First-principles data

Compound & Symmetry & Case & Functional & Formation energy with respect to competing phases (LDA) [meV per atom] \\
\hline
trigonal AsNiO₆Sc & P312 & compare: mixture & LDA against the same mixture & -166 \\
rhombohedral BeC₂N₂Pt & R3m & compare: mixture & LDA against the same mixture & 421 \\
Co2IO6 & P312 & compare: mixture & LDA against the same mixture & 148 \\
triclinic Hg₂I₆Ti & P1̄ & compare: mixture & LDA against the same mixture & 52 \\
Heusler MgNi₂Sb & - & compare: mixture & LDA against the same mixture & 68 \\
hexagonal BeNdO₃Rb & P6₃/mmc & compare: mixture & LDA against the same mixture & 98 \\
rhombohedral AlC₂LiO₆ & R3̄ & compare: mixture & LDA against the same mixture & -115 \\
cubic BSc₃Tl & Pm3̄m & compare: mixture & LDA against the same mixture & 114 \\
trigonal B₃MoP₅ & P3m1 & compare: mixture & LDA against the same mixture & 51 \\
MoBe22 & Fd-3m & compare: mixture & LDA against the same mixture & 27 \\
hexagonal AlCeNi & P6̄2m & compare: mixture & LDA against the same mixture & -44 \\
AlBN2 & P21/c & compare: mixture & LDA against the same mixture & 155 \\
VO & Pmmn & compare: mixture & LDA against the same mixture & 155 \\
triclinic Hf₅O₁₃Sc₂ & P1 & compare: mixture & LDA against the same mixture & 24 \\
orthorhombic CrO₃ & Ama2 & compare: mixture & LDA against the same mixture & -122 \\
tetragonal B₂HgS₄ & I4̄ & compare: mixture & LDA against the same mixture & -43 \\
Lu3Pt5Al6 & Immm & compare: mixture & LDA against the same mixture & -9 \\
orthorhombic AlFO & Pmmn & compare: mixture & LDA against the same mixture & 70 \\
hexagonal AlPt₃Sc₃Si₂ & P6̄2m & compare: mixture & LDA against the same mixture & 8 \\
orthorhombic Fe₂Li₄O₉Ti₂ & Cmmm & compare: mixture & LDA against the same mixture & 81 \\
palmierite-type Ba₃Nb₂O₈ & R3̄m & compare: mixture & LDA against the same mixture & 74 \\
NaIn2PS2 & I-4m2 & compare: mixture & LDA against the same mixture & 68 \\
rhombohedral ordered Sc₀.₅Al₀.₅N & R3̄m & compare: mixture & LDA against the same mixture & 136 \\